Formula & Space group & System & Functional & Remark & Mean density of states in a window of roughly ±0.2 eV centred on E_F [states/eV per atom] \\
\hline
InCu₃ & P-3m1, #164 & at 4 gigapascals & DFT (LDA) & doubtful & 0.300 \\